Simulation summary

compound  space group  functional  result
K2NaLaF6  P2_1/c, no. 14  r2SCAN  effective electron mass at 6° to the c direction 0.58 m_0; electron mass parallel to the b-axis 0.59 m_0; effective mass of electrons at an angle of 6° to the normal of the (100) plane 0.60 m_0
lead-zinc melilite (Pb2ZnSi2O7)  -  r2SCAN  formation energy from the elements -2.25 eV per atom
Pd6Ag2S  Fm-3m, no. 225  r2SCAN  ε′(633 nm) 0.61; imaginary part of the dielectric function at 633 nm 12
Ce2N2Te  I4/mmm  r2SCAN  per-atom electron population of the occupied Te(5s) states 1.7; Te 5s-band center vs. VBM (occupied states) -10.26 eV; per-atom electron population of the occupied Te(5p) states 4.5; Te 5p-band center vs. VBM (occupied states) -1.76 eV